Calculated properties

DFT-PBE gives B3BeOs (No. 160) a heat of formation of 0.10 eV atom⁻¹.
DFT-HSE06 predicts that ZnBa$_2$P$_2$ (Ibam, #72) has a theoretical minimum direct energy gap of 1.39 eV.
DFT-r2SCAN gives Ga$_2$Ni$_3$Sr (P6/mmm, #191) a theoretical bandgap of 0.00 eV.
r2SCAN+rVV10 gives RuK$_2$Br$_6$ (I4/mmm, #139) a density of 4.12 g/cm³, an energy above the convex hull of competing phases of -47 meV/atom and an atomization energy per atom of 3.06 eV atom⁻¹.
r2SCAN+rVV10 gives Cs3Bi2Br9 (P-3m1) a G-modulus of 8 GPa and a tensile modulus of 21 GPa.
DFT-r2SCAN predicts that ReTiCa$_2$O$_6$ (P2$_1$/c, #14) has a largest local moment of 1.17 μB and an energy of the lowest non-ferromagnetic order relative to the ferromagnetic state of -391.5 meV per magnetic atom.
DFT-HSE06 predicts that PdSrO$_2$ (P4/mmm, #123) has a net spin moment of 0.00 μB/atom.
DFT-r2SCAN gives Os$_2$PbO$_6$ (R32, #155) a largest local moment of 0.98 μB and a μ$_{0M}$ of 0.00 T.